Simulation summary

Compound & Space group & System & Theory & Result & measured \\
\hline
Ga$_{3}$NP$_{2}$ & I$\bar{4}$m2 & - & DFT (PBEsol) & a-axis lattice constant 3.640 Å; c 15.21 Å; calculated density 4.699 g cm⁻³; average nearest-neighbour interatomic distance 2.184 Å; shortest bond length from N to its first coordination sphere 2.066 Å; maximum first-shell N–neighbour separation r$_{max}$ 2.066 Å & - \\
AuAg2Sn & P-6m2 & - & r2SCAN meta-GGA & a-axis lattice constant 3.094 Å; c 9.407 Å; calculated density 11.32 g cm⁻³; average nearest-neighbour interatomic distance 2.910 Å & - \\
B20 PtAl & - & at 2.5 gigapascals & DFT (PBEsol) & a-axis lattice constant 4.849 Å; calculated density 12.94 g cm⁻³; average nearest-neighbour interatomic distance 2.587 Å; shortest bond length from Pt to its first coordination sphere 2.587 Å; maximum first-shell Pt–neighbour separation r$_{max}$ 2.603 Å; volumetric change -1.190 % & PtAl (FeSi type, P213) at ambient pressure: a = 4.866 Å; PtAl (P213) at ambient pressure: density 12.8 g/cm³ (X-ray) \\
lead(II) titanate & P4mm & - & DFT (PBEsol) & a-axis lattice constant 3.872 Å; c 4.179 Å; calculated density 8.034 g cm⁻³; average nearest-neighbour interatomic distance 1.998 Å; shortest bond length from Pb to its first coordination sphere 2.516 Å; maximum first-shell Pb–neighbour separation r$_{max}$ 2.777 Å & a = 3.902, c = 4.156 Å (tetragonal perovskite, single crystal, 298 K, neutron diffraction), density 7.82 g/cm³ (macedonite, tetragonal perovskite) \\